First-principles data

When Co1 Fe3 Sn8 in P422 is calculated with PBEsol (remark: not the ground state; doubtful: the cell isn't fully relaxed), the formation enthalpy is -0.07 eV atom⁻¹.
We ran r2SCAN on Hg3 Se7 Zn4 in I-4m2 and found that its formation enthalpy is -0.58 eV atom⁻¹.